Formula; System; Method; Remark; Energy of the molecule beside the bond before it reacts (relative to the free gas and the empty glass) [eV]
hydrogenated amorphous silicon carbonitride (SiCN:H) with 39% H (modelled as Si36N22C28H54); reaction Si-H + HCl → Si-Cl + H2 of one molecule with one Si-H bond, at one 1.49 Å bond picked for a low transition state, with the attacked Si bonded to 1 H, 1 N and 2 C, and the leaving H to 1 Si; r²SCAN on r²SCAN+rVV10 geometries; "not checked against measurements; the glass is a bond-switching model"; -0.18
SiO2 (amorphous); reaction Si-O + NH3 → Si-NH2 + H-O of one molecule with one Si-O bond, one site selected for a low-lying transition state and product, d(Si–O) = 1.65 Å, ∠Si–O–Si = 157°, attacked Si with 4 O neighbors, leaving O with 2 Si; PBE0-D3(BJ) on r²SCAN+rVV10 geometries; "not checked against measurements; a learned potential made the glass"; -0.30
a-SiBCN containing 8 at.% H (Si28B24N54C8H10 cell); reaction Si-N + H2O → Si-OH + H-N of one molecule with one Si-N bond, one bond chosen for a low-lying TS, d(Si–N) = 1.84 Å, ∠Si–N–Si = 108° and 129° from this bond, 4 N on the attacked Si, 3 Si on the leaving N; r²SCAN on r²SCAN+rVV10 geometries; "not checked against measurements; the glass is a bond-switching model; this glass's gap and easiest reactions may be those of defects"; -0.71
borophosphosilicate glass with three B and two P to 14 Si (modelled as Si28B6P4O75); reaction P=O + H2O → P(OH)-OH of one molecule with one P=O bond, at one 1.45 Å bond picked as typical, with the attacked P bonded to O at 1.45, O at 1.56, O at 1.57 and O at 1.61 Å, and the double bond's O to 1 P; r²SCAN on r²SCAN+rVV10 geometries; "not checked against measurements; the glass is a bond-switching model"; -0.50
Na2Si2O5 (amorphous); reaction Si-O + H2O → Si-OH + H-O of one molecule with one Si-O bond, at one 1.57 Å bond between the attacked Si (bonded to 4 O) and the leaving O (bonded to 1 Si and 3 Na, at 119°, 119° and 120° to the bond), selected for its low transition state; rev-vdW-DF2 on r²SCAN+rVV10 geometries; "not checked against measurements; a learned potential made the glass; other bonds change too; the search is unsure in glasses with a metal"; -1.03
hydrogenated amorphous silicon carbide (SiC:H) with 42% H (modelled as Si40C44H60); reaction Si-CH3 + HF → Si-F + CH4 of one molecule with one Si-CH3 bond, at one 1.88 Å bond picked as typical, with the attacked Si bonded to 4 C, and the leaving C to 3 H and 1 Si at angles of 106°, 108° and 120° to the bond; r²SCAN on r²SCAN+rVV10 geometries; "not checked against measurements; the glass is a bond-switching model"; -0.21
porous OSG (SiCOH) with CH3/Si = 2/3 (Si27C18O45H54 cell); reaction Si-CH3 + HCl → Si-Cl + CH4 of one molecule with one Si-CH3 bond, one representative site, d(Si–C) = 1.84 Å, attacked Si bound to 3 O + 1 C, leaving C to 3 H + 1 Si, ∠Si–C–X = 111°, 111°, 112°; rev-vdW-DF2 on r²SCAN+rVV10 geometries; "not checked against measurements; the glass is a bond-switching model"; -0.31
FSG dielectric (SiOF) with [F] = 7 at.% (Si36F8O68); reaction Si-F + HF → Si-F + HF of one molecule with one Si-F bond, at one 1.58 Å bond picked for a low transition state, with the attacked Si bonded to F at 1.58, O at 1.60, O at 1.61 and O at 1.61 Å, and the leaving F to Si at 1.58 Å, the 1st of 2 such; PBE0-D3(BJ) on r²SCAN+rVV10 geometries; "not checked against measurements; the glass is a bond-switching model"; -0.33
P-doped silica glass (PSG, atomic P/Si = 1/8, Si32P4O74 supercell); reaction P-O + HCl → P-Cl + H-O of one molecule with one P-O bond, attack on P in one PO4 unit, breaking a representative 1.56 Å bond to the O that bridges 1 P and 1 Si at 144°; rev-vdW-DF2 on r²SCAN+rVV10 geometries; "not checked against measurements; the glass is a bond-switching model"; -0.43
amorphous silicon nitride with excess silicon and 13 at.% incorporated H (SiN:H, simulated as Si52N56H16); reaction Si-N + H2O → Si-OH + H-N of one molecule with one Si-N bond, attack on Si bonded to 4 N, cleaving one typical 1.71 Å bond to N that links 3 Si, at 105° and 117° to that bond; r²SCAN on r²SCAN+rVV10 geometries; "not checked against measurements; the glass is a bond-switching model"; -0.27
a-SiOCN containing 11 at.% H (Si40O40N18C10H14 cell); reaction Si-N + H2O → Si-OH + H-N of one molecule with one Si-N bond, for a single 1.68 Å bond selected for its low transition-state energy, attacked Si coordinated by 3 O and 1 N, leaving N by 1 H and 2 Si at 118° and 125° to that bond; r²SCAN on r²SCAN+rVV10 geometries; "not checked against measurements; the glass is a bond-switching model"; -0.47
AlN (amorphous); reaction Al-N + NH3 → Al-NH2 + H-N of one molecule with one Al-N bond, at one 1.86 Å bond chosen for a low-lying TS, where the attacked Al has 4 N neighbors and the leaving N has 4 Al, at 86°, 107° and 162° to the bond; rev-vdW-DF2 on r²SCAN+rVV10 geometries; "not checked against measurements; a learned potential made the glass; other bonds change too; the search is unsure in glasses with a metal"; 0.04